First-principles data

## Ge(111) surface covered with adsorbed hydrogen, neutral B atom on Ge's site, A = 1.25 nm² per surface cell
HSE06-D3(BJ)//r2SCAN+rVV10 results
remark: r2SCAN+rVV10 missed its lab check
segregation energy from the eighth atomic layer to the top atomic layer (negative if favourable): -0.39 eV
segregation energy from the eighth atomic layer to the second atomic layer (negative if favourable): -0.12 eV
segregation energy from the eighth atomic layer to the third atomic layer (negative if favourable): -0.04 eV
segregation energy from the eighth atomic layer to the fourth atomic layer (negative if favourable): 0.01 eV
segregation energy from the eighth atomic layer to the top atomic layer, with that site's H gone to the gas as ½ H2 (negative if favourable): 0.49 eV

## MgO, Mg-site Cu, lowest-energy configuration for each charge state
DFT (r2SCAN) results
remark: not checked against measurements
relaxation volume (charge +1, Fermi level at the valence band top): -0.9 Å³
relaxation volume (charge +1, Fermi level at the conduction band bottom): 8.9 Å³